We ran ωB97M-V//r2SCAN+rVV10 on (cyclopentadienyl)tris(dimethylamido)hafnium adsorbed on a full inhibitor layer of trimethoxy(phenyl)silane (bound by SiPh(OMe)3 + H* → SiC8H11O2* + CH4O; 2.1 per nm²), less one molecule per cell, on amorphous SiO2 with 4.1 OH/nm² (A = 1.45 nm² per cell) (remark: not checked against measurements; one patch of a glass that a learned potential made; the reference layer relaxed to a lower form; the slab has a lower form) and found that its adsorption energy of the intact molecule, negative when bound is -1.20 eV.

We ran r2SCAN+rVV10 on bis(cyclopentadienyl)dimethylhafnium adsorbed on a full inhibitor layer of acetic acid (bound by AcOH + NH2* → C2H3O2* + NH3; 4.3 per nm²) on a-Si3N4 slab terminated by NH2 (4.3 nm⁻²) and NH (4.3 nm⁻²) (A = 1.16 nm² per cell) (remark: not checked against measurements; one patch of a glass that a learned potential made; the slab has a lower form) and found that its adsorption energy of the intact molecule, negative when bound is -0.86 eV.

When isopropoxodimethylaluminium adsorbed on a full inhibitor layer of (dimethylamino)trimethylsilane (bound by SiMe3(NMe2) → SiC5H14N* + ½ H2; 2.0 per nm²) on clean tungsten (110) surface (A = 1.48 nm² per cell) is calculated with r2SCAN+rVV10 (remark: not checked against measurements), the adsorption energy of the intact molecule, negative when bound is -0.58 eV.

When (ethylcyclopentadienyl)(pyrrolyl)ruthenium adsorbed on a full inhibitor layer of butanethiol (bound by BuSH → C4H9S* + ½ H2; 5.7 per nm²), less one molecule per cell, on bare Ru(0001) (1.57 nm² cell) is calculated with rev-vdW-DF2//r2SCAN+rVV10 (remark: not checked against measurements), the adsorption energy of the intact molecule, negative when bound is -0.57 eV.

We ran ωB97M-V//r2SCAN+rVV10 on MoO2Cl2 adsorbed on a full inhibitor layer of CF3C2H4SH (bound by CF3C2H4SH + OH* → C3H4SF3* + H2O; 2.7 per nm²) on amorphous Al2O3 with 7.2 OH/nm² (A = 1.11 nm² per cell) (remark: not checked against measurements; one patch of a glass that a learned potential made; the slab has a lower form) and found that its adsorption energy of the intact molecule, negative when bound is -1.35 eV.